{"compound": "a-InGaZnO4 (cooling rate 3 K/ps)", "system": "Zn atom (neighbours O at 1.90, 1.92, 2.02 and 2.41 Å; nearest metal In at 3.01 Å; 2.5 Å from the defect) at an O vacancy (charge +2; the missing O was bonded to 2 In and 1 Zn; nearest metals In at 2.2 Å, Zn at 2.5 Å, Ga at 2.9 Å, In at 3.4 Å and Zn at 3.5 Å)", "method": "r²SCAN", "remark": "such values missed their lab check; a learned potential made the glass", "⁶⁷Zn quadrupolar coupling constant C_Q [MHz]": 39.9, "EFG asymmetry parameter η": 0.79}